Simulation summary

With rVV10, we obtain for rhombohedral GaSF in R3m a volume of 19.4 Å³ per atom.
With r²SCAN, we obtain for tetragonal PtLaBN in P4/nmm a volume of 14.5 Å³ per atom.